Formula; Symmetry; System; measured; Method; Remark; Result
AuScHfO5; No. 1; -; -; r2SCAN; -; magnetic moment 0.00 μB/atom
Fe10O13(OH)4·4H2O; No. 5; -; -; r2SCAN+U; -; "largest atomic moment 3.94 μB; magnetisation 0.00 T; lead of parallel spins over the best other order -219 meV per magnetic atom"
Co3NiAlSi3; No. 4; (10-4)-oriented surface, no spin; -; r2SCAN; -; work function 4.80 eV
antimony dioxide; No. 8; no spin; SbO2 (phase not stated): density = 6.695 g/cm³ (specific gravity), cohesive energy = 4.1853 eV per atom (0 K); r2SCAN; -; "density 5.17 g/cm³; cohesive energy 4.10 eV/atom"
Ta3Nb3Ir22; No. 146; -; -; r2SCAN; -; volume 14.8 Å³/atom
(NO2)Zr6(SO4)5F15; No. 1; -; -; HSE06; -; calculated band gap 3.42 eV
yttrium(III) phosphate; No. 115; no spin; YPO4 (xenotime, I41/amd): density = 4.277 g/cm³ (X-ray cell); r2SCAN; -; "density 3.20 g/cm³; cohesive energy 6.25 eV/atom"
Sc3Mn2Si3; Cmcm; -; -; r2SCAN; -; "density 4.04 g/cm³; energy above competing phases 2 meV/atom; cohesive energy 4.79 eV/atom; states at Fermi level 0.61 per eV per atom"
Cs2TiS3; No. 63; (311)-oriented surface; -; r2SCAN+rVV10; -; surface energy 0.32 J/m2
B20 PtAl; No. 198; -; -; r2SCAN; -; bulk modulus 204 GPa
Y2RuO7; No. 63; -; -; r2SCAN+rVV10; -; formation energy -2.23 eV/atom
TaPt2B; No. 164; -; -; r2SCAN; -; "density 18.19 g/cm³; states at Fermi level 0.38 per eV per atom"
PtSnS3; No. 160; -; -; HSE06; -; calculated band gap 0.00 eV
Co6Ir; No. 12; -; -; r2SCAN; -; volume 11.6 Å³/atom
K3TlAt4; No. 194; -; -; HSE06; -; calculated band gap 3.61 eV
G-phase Ti6Co16Si7; -; -; -; r2SCAN; -; "largest atomic moment 1.14 μB; magnetisation 0.00 T; size of the spin polarisation at Fermi level 0.00 %; lead of parallel spins over the best other order -23 meV per magnetic atom"
Sr21Bi8Br18; No. 225; (110)-oriented surface; -; r2SCAN; may be polar; surface energy 0.43 J/m2
LuY7Cu8Ge8; No. 156; no spin; -; r2SCAN+rVV10; -; calculated band gap 0.00 eV
β′-MoO3; P21/c; -; MoO3 (molybdite, Pnma): density = 4.72 g/cm³; r2SCAN+U; -; "density 4.47 g/cm³; energy above competing phases -37 meV/atom"
Bi2Fe4O9; Pbam; (010) surface; -; r2SCAN+U; -; ionization potential 5.51 eV
CuRuO4; No. 13; -; -; r2SCAN+rVV10; -; volume 9.9 Å³/atom
Cu3GeO4; C2/m; -; -; HSE06; the magnetic order is undecided; magnetic moment 0.12 μB/atom
Ag3ZnO2; No. 157; -; -; r2SCAN; -; volume 14.2 Å³/atom
Nb2MnFe3; No. 194; (10-11)-oriented surface; -; r2SCAN; -; surface energy 2.62 J/m2
Y2ScH6; No. 71; -; -; r2SCAN; -; magnetic moment 0.00 μB/atom
Ba6Ni5O15; R32; -; -; r2SCAN+U; -; "shear modulus 51 GPa; Young's modulus 133 GPa"
Rb3SbTe4; No. 62; (001)-oriented surface; -; r2SCAN+rVV10; may be polar; surface energy 0.30 J/m2
Sc2Ta2N; C2/m; -; -; r2SCAN; -; "density 9.27 g/cm³; energy above competing phases 45 meV/atom; cohesive energy 6.59 eV/atom; states at Fermi level 0.77 per eV per atom"
gold monosulfide; No. 12; no spin; -; r2SCAN+rVV10; -; "shear modulus 12.9 GPa; Young's modulus 34.4 GPa"
ZnGeAsP; I212121; -; -; r2SCAN+rVV10; -; "density 4.83 g/cm³; energy above competing phases 7 meV/atom; cohesive energy 3.33 eV/atom"
TiSbCO5; No. 12; -; -; r2SCAN+U+rVV10; -; "density 4.18 g/cm³; energy above competing phases 120 meV/atom"
Zn2MnWS6; No. 147; -; -; r2SCAN+rVV10; -; calculated band gap 0.00 eV